1. HfO2 [Pca21], cleavage on the (100) plane, polar orthorhombic structure, axes b < c < a, cut between atomic planes 0.17 Å apart, with O outermost on both sides: PBEsol on rescaled r2SCAN geometries (remark: not checked against measurements) unrelaxed work of separation (both surfaces combined) 4.65 J/m2, peak cohesive stress in unrelaxed cleavage, approximated by the stress at r2SCAN's peak-stress opening 37.9 GPa
2. rhombohedral Bi [R-3m, No. 166], brittle cleavage parallel to the (11-20) crystallographic plane, A7 lattice, split between adjacent planes of atoms spaced 2.27 Å apart: PBEsol on rescaled r2SCAN geometries (remark: not checked against measurements) unrelaxed work of separation (both surfaces combined) 1.276 J/m2, peak cohesive stress in unrelaxed cleavage, approximated by the stress at r2SCAN's peak-stress opening 8.06 GPa